We ran GGA-PBEsol on rhombohedral VZrCN (space group No. 160) and found that its mean atomic volume is 10 A^3/atom.

We ran r²SCAN on B2 CoFe (-3% biaxial strain parallel to (001)) and found that its electronic density of states near the Fermi level (within about 0.2 eV) is 0.402 states/eV per atom, its Fermi velocity averaged over the Fermi surface is 5.945 10⁵ m/s, its spin polarization ratio near the Fermi energy is -37.66 % and its largest local magnetic moment (spin contribution) is 2.941 μ_B. Measurements on unstrained CoFe (Pm-3m) find an ordered moment of 2.9 μB (for Fe).